Ca3Sb2 (No. 164) | r²SCAN+rVV10 | field gradient Vzz (Sb): 1.27 ×10²¹ V/m² | field gradient's asymmetry (Sb): 0.00 | quadrupole coupling size (Sb): 16.7 MHz | highest NQR line (Sb): 5.00 MHz
Ag3PSe4 (No. 31) | hybrid DFT (HSE06) | theoretical band gap: 1.41 eV
Cl6GeTlV (No. 149) | r²SCAN+U+rVV10 shifted to the HSE06 gap | refractive index at 589 nm (across c): 2.06 | refractive index at 589 nm (along c): 2.02
MnO8W2Y (No. 2) | r²SCAN+U | nearest neighbours (W–O): 1.78 Å | nearest neighbours (Mn–O): 2.07 Å | nearest neighbours (Y–O): 2.18 Å